Crystal, System, Theory, Remark, Hf 4f7/2 core-level shift with respect to the substrate line [eV], Hf 4f7/2 BE shift from the substrate line (initial-state part only) [eV], Final-state term of ΔE_B(Hf 4f7/2) relative to the substrate peak [eV]
clean m-HfO₂(001), "surface Hf atom (bonded to 5 O and H, and to C of the adsorbate; 0.8 Å below the adsorbate-free surface's top heavy atom) beside intact adsorbed GaMe3, coverage 0.95 per nm²", r2SCAN ΔSCF on r2SCAN+rVV10 geometries, "its lab check passed, but had no case like this; the surface is metastable, as it has a lower form; less sure for a transition metal in a compound", 0.03, 0.01, 0.02